Q: What does DFT (r2SCAN) give for ordered LiGa0.4Al0.6O2 [P-1]?
A: The enthalpy of formation is -2.6 eV atom⁻¹.

Q: What does r2SCAN+U+rVV10 give for MnFeO(PO4) [C2/c]?
A: The net spin moment is 0.0 μB/atom.

Q: What does DFT (r2SCAN) give for Ti2MnSi2 [P4/mbm]?
A: The net spin moment is 0.4 μB/atom.

Task: estimate the hybrid DFT (HSE06) result for CsIF4 [I4/mcm].
Answer: enthalpy of formation -2.0 eV atom⁻¹

Task: estimate the DFT (PBE) result for KVS2 [I-42d].
Answer: mass density 2.38 g/cm3, signed distance to the hull of all other phases (positive above) 124 meV per atom, cohesive energy 4.09 eV atom⁻¹ and D(E_F) 0.40 per eV per atom

Q: What does r2SCAN+U give for Na2FeO4 [Cmcm]?
A: The mass density is 2.94 g/cm3 and the signed distance to the hull of all other phases (positive above) is 125 meV per atom.

Q: What does r2SCAN+U give for MnVO4 [P-1]?
A: The enthalpy of formation is -2.2 eV atom⁻¹.

Task: estimate the hybrid DFT (HSE06) result for Cs2SrGe4 [R3].
Answer: theoretical lowest direct bandgap 1.94 eV and mass density 4.43 g/cm3